First-principles data

crystal	space group	system	functional	remark	result	measured
orthorhombic NbMoTi2Si4 (niobium molybdenum titanium silicide)	Pmm2	-	r2SCAN+rVV10	-	density of electronic states g(E) within roughly 0.4 eV on either side of the Fermi level 0.464 states/eV per atom	-
trigonal Te	P3121	-	HSE06 hybrid DFT	-	calculated bandgap energy 0.6 eV	band gap 0.34 eV (hexagonal)
monoclinic ordered Sn0.125Ge0.875	Cm	As_{Ge} (site 7 of 7), 1 in 28	GGA-PBEsol	-	lattice parameter a 15.16 Å; lattice parameter b 4.103 Å; lattice parameter c 7.114 Å; mean dopant–neighbour distance over the 4 closest atoms 2.544 Å; relative change in volume per atom 0.405 %	-
orthorhombic GaIn3P3Sb	Pmm2	-	GGA-PBE	-	calculated energy gap between occupied and unoccupied states 0.000 eV	-
hexagonal ZrPd12Ge2Si3	P-6	-	r2SCAN meta-GGA	-	ρ 9.847 g/cm3; mean nearest-neighbour distance 2.497 Å; lattice parameter a 6.853 Å; lattice parameter c 6.625 Å; average nearest-neighbor distance around Ge (CN = 9) 2.666 Å; average nearest-neighbor distance around Zr (CN = 9) 2.724 Å	-
Nb	-	(111) surface, 3.8 Å film	GGA-PBE	-	WF 3.9 eV	work function 4.36 eV (bcc, single crystal, (111) face)
monoclinic ordered K0.2Na0.8Cl	C2/m	Cd_{Na} (site 1 of 2), 1 in 12	GGA-PBE	doubtful: it relaxed to a cell whose proportions differ from the given one's by over 8%	total magnetic moment per cell 1 Bohr magnetons; highest spin magnetic moment among all atomic sites 0.258 Bohr magnetons	-
rhombohedral LiSbSe2	R-3m	Va_{Sb}^0, 28-atom cell, from the pure elements	PBE+D4	-	formation energy 2.1 eV	-
chalcopyrite ZnGeP2	I-42d	(110) surface, 7.7 Å film	GGA-PBEsol	-	surface energy γ 0.9 J m⁻²	-
rhombohedral Al4GaP4As	R3m	(11-20) surface, 5.8 Å film	HSE06 hybrid DFT	-	conduction band minimum below the vacuum level 4.9 eV	-
LiGaS2	Pna21	(110) surface, 10.1 Å film	GGA-PBEsol	-	surface energy γ 0.7 J m⁻²	-
SnSiGe2	P3m1	In substituting for Sn (next to 4 Ge), 1 in 8	PET-OMat-S (machine-learned potential)	-	energy of substitution 0.3 eV	-